Simulation summary

Formula, Case, Functional, Remark, Result
amorphous indium gallium zinc oxide with an atomic ratio of In:Ga:Zn = 3:2:1, "In atom (bonded to 5 O; to 6 O without the defect; 2.39 Å from the defect) at an O vacancy with one H 2.3 Å away (charge -1; as H on metal; the missing O was bonded to 2 In and 2 Ga; the metals nearest to the vacant site are In at 1.8 Å, Ga at 2.2 Å, In at 2.4 Å, Ga at 2.4 Å and In at 2.8 Å)", HSE06 on r²SCAN geometries, "such values missed their lab check, which had only other elements; a learned potential made the glass; metals trap two of the electrons, and in HSE06 such forms are almost never as stable as charge +1", quadrupole coupling C_Q of ¹¹⁵In 167 MHz
amorphous In-Zn oxide (In:Zn = 2:1), "In atom (bonded to 5 O; 3.73 Å from the defect) at interstitial H (charge +1; as a hydroxyl; nearest metals In at 2.6 Å, In at 2.7 Å, In at 3.0 Å, In at 3.1 Å and In at 3.1 Å)", DFT (r2SCAN), "such values missed their lab check, which had only other elements; a learned potential made the glass; includes a lasting rearrangement of the glass", quadrupole coupling C_Q of ¹¹⁵In 333 MHz; field-gradient asymmetry η 0.34
a-In-Ga-O (cation ratio In:Ga = 2:1), "In atom (bonded to 6 O at 2.13 to 2.24 Å), no defects, quench #5", DFT (r2SCAN), "such values missed their lab check, which had only other elements; a learned potential made the glass", quadrupole coupling C_Q of ¹¹⁵In -153 MHz; field-gradient asymmetry η 0.27
a-In-Zn-O (cation ratio In:Zn = 5:1), "In atom (bonded to 5 O; to 6 O without the defect; 3.66 Å from the defect) at an O vacancy with one H 2.8 Å away (charge -1; as H on metal; the missing O was bonded to 2 In and 1 Zn; the metals nearest to the vacant site are In at 1.8 Å, Zn at 1.9 Å, In at 2.5 Å, Zn at 2.7 Å and In at 3.6 Å)", HSE06 on r²SCAN geometries, "such values missed their lab check, which had only other elements; a learned potential made the glass; it may ionize in a larger cell; metals trap two of the electrons, and in HSE06 such forms are almost never as stable as charge +1", quadrupole coupling C_Q of ¹¹⁵In 312 MHz
amorphous In-Ga-Zn oxide (In:Ga:Zn = 4:1:1), "In atom (bonded to 6 O at 2.13 to 2.35 Å), defect-free, quenched sample 7", DFT (r2SCAN), "such values missed their lab check, which had only other elements; a learned potential made the glass", quadrupole coupling C_Q of ¹¹⁵In -123 MHz; field-gradient asymmetry η 0.56
a-In-Ga-O (cation ratio In:Ga = 3:1), "In atom (bonded to 5 O; 3.57 Å from the defect) at interstitial H (charge -1; as a hydroxyl; nearest metals Ga at 2.4 Å, In at 2.6 Å, In at 2.7 Å, In at 2.8 Å and In at 2.9 Å)", LAK on r²SCAN geometries, "such values missed their lab check, which had only other elements; a learned potential made the glass; metals trap two of the electrons, and in HSE06 such forms are almost never as stable as charge +1; includes a lasting rearrangement of the glass", quadrupole coupling C_Q of ¹¹⁵In 312 MHz
amorphous indium gallium zinc oxide with an atomic ratio of In:Ga:Zn = 10:1:1, "In atom (bonded to 6 O at 2.06 to 2.46 Å), no defects, quench #7", DFT (r2SCAN), "such values missed their lab check, which had only other elements; a learned potential made the glass", quadrupole coupling C_Q of ¹¹⁵In -295 MHz; field-gradient asymmetry η 0.39
In2O3 in the amorphous state, "In atom (with a share of the trapped electrons; neighbours O at 2.09, 2.13, 2.27 and 2.29 Å; nearest metal In at 2.82 Å; 2.5 Å from the defect) at interstitial H (charge -1; as a hydroxyl; nearest metals In at 2.5 Å, In at 2.6 Å, In at 2.8 Å, In at 2.9 Å and In at 3.3 Å)", HSE06 on r²SCAN geometries, "such values missed their lab check, which had only other elements; a learned potential made the glass; it may ionize in a larger cell; metals trap two of the electrons, and in HSE06 such forms are almost never as stable as charge +1", quadrupole coupling C_Q of ¹¹⁵In 158 MHz; field-gradient asymmetry η 0.69
amorphous indium gallium zinc oxide with an atomic ratio of In:Ga:Zn = 3:1:1, "In atom (bonded to 5 O; 2.95 Å from the defect) at interstitial H (charge -1; as a hydroxyl; nearest metals Zn at 2.5 Å, In at 2.6 Å, In at 2.6 Å, Ga at 2.6 Å and In at 2.9 Å)", LAK on r²SCAN geometries, "such values missed their lab check, which had only other elements; a learned potential made the glass; metals trap two of the electrons, and in HSE06 such forms are almost never as stable as charge +1; includes a lasting rearrangement of the glass", quadrupole coupling C_Q of ¹¹⁵In 149 MHz